1. hexagonal ordered GaTe0.5Se0.5 in P-6m2, -1% [1-100] uniaxial strain: PBE+D3(BJ) lattice constant a 3.910 angstrom, c 16.26 angstrom, ρ_calc 5.306 g/cc, mean nearest-neighbour (NN) spacing 2.507 angstrom, minimum distance from Te to its nearest neighbors 2.631 angstrom, maximum distance from Te to its first-shell neighbors 2.636 angstrom
2. hexagonal Na6CTe in P-6m2: DFT (PBE) lattice constant a 5.094 angstrom, c 9.204 angstrom, ρ_calc 2.228 g/cc, mean nearest-neighbour (NN) spacing 2.717 angstrom